Crystal; Space group; Case; Theory; Remark; Result
Ru(0001), with a quarter layer of O in hcp hollows (2×2); -; "band of the C-H stretch of CH3 bonded to N (the highest in wavenumber of 4 such; one mode per cell) at the reacting site after the step Hf(NMe2)4 → Hf(NMe2)3* + NMe2*, 1.0 nm² cell"; DFT-PBEsol; "such values missed their lab check in r2SCAN+rVV10; the product may have lower forms"; harmonic wavenumber 3010 cm-1
OH-terminated amorphous SiO2 (4.1 OH nm⁻²); -; "band of the bend of OH bonded to Si (mixed with the Si-O stretch of OH bonded to Si; the lower in wavenumber of 2 such; one mode per cell) at the reacting site before the step O-SiHCl2* + H2O → O-SiHCl(OH)* + HCl (earlier: SiHCl3 binds at O-H and loses Cl as HCl), 1.5 nm² supercell"; rev-vdW-DF2; "such values missed their lab check in r2SCAN+rVV10; one small patch, and a learned potential made the glass"; harmonic wavenumber 974 cm-1
Si(100)-(2×1) surface made up of H–Si–Si–OH dimers with all OH groups on one side of the row; -; "band of the N-C stretch of CH2 bonded to C and N (mixed with the N-C stretch of CH3 bonded to N; the higher in wavenumber of 2 such; 2 modes per cell) at the reacting site after the step O-H* + Hf(NEtMe)4 → O-Hf(NEtMe)3* + HNEtMe, 1.2 nm² supercell"; DFT-PBEsol; the product may have lower forms; harmonic wavenumber (intensity-weighted mean) 1163 cm-1
rutile germania; -; complex of a nitrogen-on-oxygen substitution and hydrogen in an interstitial position, charge +1, Cs symmetry, local vibrational mode: the 2nd highest of 3, a bend or wag of H across its bond to O; RPBE at r2SCAN's lattice; -; harmonic wavenumber 1261 cm-1
(111) surface of TiN with every site of the next N layer taken by NH; -; "band of the bend of NH bonded to three Ti (the 3rd highest in wavenumber of 3 such; 11 modes per cell), 0.9 nm² supercell"; DFT-PBEsol; "such values missed their lab check in r2SCAN+rVV10; an idealized termination"; harmonic wavenumber (intensity-weighted mean) 487 cm-1
OH-terminated amorphous Al2O3 (7.2 OH nm⁻²); -; band of the Al-O stretch of O bonded to two Al and Hf (one mode per cell) at the reacting site after the step O-H* + HfCl4 → O-HfCl3* + HCl, 1.1 nm² supercell; r2SCAN+rVV10; "such values missed their lab check in r2SCAN+rVV10; one small patch, and a learned potential made the glass; other bonds also changed, which the equation doesn't show; the product may have lower forms"; harmonic wavenumber 681 cm-1
AlN(10-10), with one NH2 on each top Al and one H on each top N; -; band of the antisymmetric N-H stretch of weakly hydrogen-bonded NH2 bonded to Hf (one mode per cell) at the reacting site before the step N-H* + N-Hf(NH2)3* → (N)2Hf(NH2)2* + NH3 (earlier: HfCl4 binds at N-H and loses Cl as HCl, then NH3 replaces the grafted group's Cl with NH2, releasing HCl (three times)), 0.9 nm² cell; DFT-PBEsol; another conformer than in r2SCAN+rVV10; harmonic wavenumber 3449 cm-1
indium phosphide; -; complex of a silicon-on-indium substitution and hydrogen in an interstitial position, charge 0, C3v symmetry, local vibrational mode: the 2nd highest of 7, a bend or wag of H across its bond to Si, 2-fold degenerate; HSE06 at r2SCAN's lattice; -; harmonic wavenumber (64-site cell, one k-point) 904 cm-1
uncovered (111) face of iridium; -; band of the symmetric C-H stretch of CH3 bonded to C (one mode per cell) at the reacting site after the step Ru(EtCp)2 → C14H17Ru* + H* (Ru(EtCp)2 dissociates at a C-H bond of an ethyl's CH3), 1.0 nm² supercell; DFT-PBEsol; "such values missed their lab check in r2SCAN+rVV10; the product may have lower forms"; harmonic wavenumber 2932 cm-1
OH-terminated amorphous InGaZnO4 (6.9 OH nm⁻²); -; loss peak (mostly the antisymmetric C-H stretch of CH3 bonded to C) in the infrared difference spectrum (after less before, reacting groups only, field normal to the surface, 20 cm-1 line width) of the step O-H* + O-SiH2(NHtBu)* → (O)2SiH2* + tBuNH2 (earlier: SiH2(NHtBu)2 binds at O-H and loses NHtBu as tBuNH2), 1.2 nm² supercell; r2SCAN+rVV10; "such values missed their lab check in r2SCAN+rVV10; one small patch, and a learned potential made the glass; the product may have lower forms"; harmonic wavenumber 3064 cm-1
β-Si3N4(10-10) surface terminated with 4.5 NH2 and 4.5 NH per nm²; -; band of the N-H stretch of weakly hydrogen-bonded NH bonded to two Si (3 modes per cell) at the reacting site after the step N-H* + HfCl4 → N-HfCl3* + HCl, 1.3 nm² supercell; DFT-PBEsol; "such values missed their lab check in r2SCAN+rVV10; the product may have lower forms"; harmonic wavenumber (intensity-weighted mean) 3364 cm-1
ferroelectric orthorhombic hafnia; -; complex of a nitrogen-on-oxygen substitution and a vacant oxygen site, charge +3, at a 3-fold site of O, C1 symmetry, local vibrational mode: the only one, mainly a stretch of O-N; RPBE at r2SCAN's lattice; "its lab check passed, but had no case like this; may lie within the host's longitudinal optical band"; harmonic wavenumber 815 cm-1
2H-WSe2; P63/mmc; O on Se's site next to P on Se's site, 2H polytype, at the measured lattice, charge -1, C3v symmetry, local vibrational mode: the 3rd highest of 5; RPBE; -; harmonic wavenumber 390 cm-1
gallium nitride; -; complex of a zinc-on-gallium substitution and beryllium in an interstitial position, charge +1, Cs symmetry, local vibrational mode: the 3rd highest of 7, in a phonon gap; HSE06 at r2SCAN's lattice; its lab check passed, but had no case like this; harmonic wavenumber 516 cm-1
Si0.5Ge0.5(100)-(2×1), with one H on each dimer atom; -; "band of the antisymmetric C-H stretch of CH3 bonded to N (the lower in wavenumber of 2 such; 5 modes per cell) at the reacting site after the step Si-H* + Hf(NEtMe)4 → Si-Hf(NEtMe)3* + HNEtMe, 1.2 nm² cell"; rev-vdW-DF2; "one random arrangement of the alloy; the product may have lower forms"; harmonic wavenumber (intensity-weighted mean) 2907 cm-1
wurtzite beryllium oxide; P63mc; complex of a vacant oxygen site and hydrogen in an interstitial position, charge -1, Cs symmetry, local vibrational mode: the 2nd highest of 3; PBEsol at r2SCAN's lattice; -; harmonic wavenumber 1667 cm-1